compound, symmetry, functional, remark, result
orthorhombic ThCeKTe6, No. 38, r²SCAN+rVV10, -, orbital-resolved DOS at EF for Ce 5d (eV⁻¹ per Ce atom) 0.058; orbital-resolved DOS at EF for Ce 4f (eV⁻¹ per Ce atom) 2.41; orbital-resolved DOS at EF for Th 6d (eV⁻¹ per Th atom) 0.022; orbital-resolved DOS at EF for Th 5f (eV⁻¹ per Th atom) 0.032; orbital-resolved DOS at EF for Te 5s (eV⁻¹ per Te atom) 0.010; orbital-resolved DOS at EF for Te 5p (eV⁻¹ per Te atom) 0.17
monoclinic RbBS3, No. 14, r2SCAN meta-GGA, -, electron effective mass along a direction 5° from [001] 1.6 m0; electron effective mass me* along the b direction 3.3 m0; electron mass in a direction 5° away from the perpendicular to the b–c plane 4.3 m0
rhombohedral Lu2S3O12, No. 167, r2SCAN meta-GGA, -, electron effective mass in the ab plane 0.58 m0; electron effective mass along the c axis 0.59 m0
monoclinic Mo2MnBa3O9, No. 5, r²SCAN+U, -, E_f -2.64 eV per atom
orthorhombic GaPd4Sc2Si, No. 38, r2SCAN meta-GGA, -, Sc 3d electron count per atom (filled states) 1.7; band center ε_3d − EF of occupied Sc states -2.17 eV; Pd 4d electron count per atom (filled states) 9.2; band center ε_4d − EF of occupied Pd states -3.57 eV; Ga 4s electron count per atom (filled states) 1.3; band center ε_4s − EF of occupied Ga states -6.83 eV
triclinic V4MnLi3O12, No. 1, r²SCAN+U, -, total magnetic moment per atom 0.30 Bohr magnetons per atom
V3WRu2, Cmmm, r2SCAN meta-GGA, "metallic, and in good metals electrons carry most of the heat", bulk-to-shear modulus ratio 2.23; longitudinal wave velocity 6.28 km/s; shear wave velocity 3.33 km/s; vm 3.72 km/s; θD 463 K; κ_min 1.3 W/mK
tetragonal Cu4PdLa2Ge3, No. 115, r2SCAN meta-GGA, -, "absorption cross section per particle volume (C_abs/V) for a small sphere immersed in water, 400 to 700 nm 19 μm²/μm³; absorption cross section per particle volume (C_abs/V) for a small sphere immersed in water, 700 to 1350 nm 5.9 μm²/μm³"